| crystal | symmetry | case | theory | result |
|---|---|---|---|---|
| trigonal Al1 Bi1 O4 | P3_121, #152 | - | MACE-MPA-0 (machine-learned potential) | ΔEf -1.65 eV/atom |
| rhombohedral C1 Ge1 Si6 | R3, #146 | -3% isotropic strain within the (0001) plane | PET-OMat-S (machine-learned potential) | total energy per atom referenced to zero strain 14.70 meV per atom; average in-plane stress (tensile positive) -4.064 GPa |
| HgPbSe2 | P4/mmm | - | PET-MAD-S 1.6 (machine-learned potential) | lowest zone-centre optic mode frequency (negative when imaginary) 29.38 cm⁻¹ |
| orthorhombic Mg1 Se1 Te1 Zn1 | Pmm2, #25 | +1% isotropic strain within the (001) plane | HSE | calculated Eg^dir 2.237 eV |